Computed values

| crystal | system | functional | remark | intrinsic coercive field from max. dE/dP along the path, forward switching [MV/cm] | intrinsic coercive field from the maximum slope of the switching path, backward [MV/cm] |
|---|---|---|---|---|---|
| polar Pca2₁ phase of Hf0.5Zr0.5O2 with 3.12 cat.% La and 3.12 cat.% Ta | stress-free, one Hf15Zr15LaTaO64 SQS, homogeneous ferroelectric reversal, oxygen shifting across the cation planes via the Pbcm phase | PBEsol | the same calculation in r2SCAN+rVV10 missed its lab check; real films switch at far lower fields | 16.3 | 17.0 |